First-principles data

At the DFT (r2SCAN) level, HgTiNSb (P3m1) (at 2 GPa) (remark: doubtful) shows a DOS within ~0.2 eV of E$_{F}$ of 0.096 states/eV per atom.
At the DFT (PBE) level, WTaC$_{2}$ (P3m1) (-1.2% [1$\bar{1}$00] uniaxial strain) shows a DOS within ~0.2 eV of E$_{F}$ of 0.613 states/eV per atom, a mean carrier speed at the Fermi energy of 3.489 10⁵ m/s and an applied uniaxial stress (σ > 0 for tension) of -1.237 GPa.